Calculations on a vacancy on an O site with H incorporated, near the interface of Al₂O₃ on In₀.₅Ga₀.₅As(001) with As termination (5.2 Å deep in a-Al₂O₃ from interface 1 (top As-terminated (001) surface of In₀.₅Ga₀.₅As)) with hybrid DFT (HSE06) (remark: one site in one model; a lower structure may be missing; not checked against measurements) yield a H dissociation energy to an interstitial site 5.0 Å into a-Al₂O₃, EF at the In₀.₅Ga₀.₅As VBM (positive if bound) of 0.72 eV, a H binding energy, EF at the center of the In₀.₅Ga₀.₅As band gap, reference interstitial H 5.0 Å into amorphous Al₂O₃, positive when bound of 0.72 eV and an EB for H relative to H_i 5.0 Å into a-Al₂O₃ (EF at In₀.₅Ga₀.₅As CBM, EB > 0 bound) of 0.72 eV.